Simulation summary

crystal & theory & result \\
\hline
a (21-30) grain boundary in Ru with C in hole 1 & DFT-r2SCAN & segregation energy per defect -1.49 eV; boundary energy 1.09 J/m²; excess volume 0.350 Å \\
Σ9(221) grain boundary in Cu with C in hole 1 and C in hole 3 and C for its roomy atom and its tight atom taken out & PET-MAD (a learned potential) & segregation energy per defect -0.725 eV; boundary energy -0.557 J/m²; excess volume 1.57 Å \\
Σ13(320) grain boundary in Cu with substitutional S at the loose site & PET-MAD (a learned potential, grain ang: 16, relaxed ang: 12) & segregation energy per defect -0.606 eV; excess volume 1.05 Å \\